With rev-vdW-DF2, we obtain for SiH2N(C(CH3)(NCH3))(CH3) on Ru(10-11) (remark: some starts fell apart, so it may be short-lived) a nearest surface Ru distance from adsorbate N of 2.06 angstrom, a nearest surface Ru distance from adsorbate C of 2.13 angstrom, a nearest surface Ru distance from adsorbate Si of 2.33 angstrom, a nearest surface Ru distance from adsorbate H of 1.69 angstrom, a maximum C-N bond length within the adsorbate of 1.50 angstrom and an intramolecular C–C bond length of the adsorbed species of 1.53 angstrom.

With vdW-DF2, we obtain for NMe3 adsorbed on bare RuAl(110) (non-dissociative adsorption, θ = 1.00 nm⁻²) a minimum N-Ru distance between adsorbate N and surface Ru of 2.55 angstrom.

Calculations on NH3 adsorbed on the clean RuO2(110) surface (non-dissociative adsorption, θ = 0.85 nm⁻²) with RPBE (remark: the slab's magnetism is unchecked) yield a minimum N-Ru distance between adsorbate N and surface Ru of 2.19 angstrom.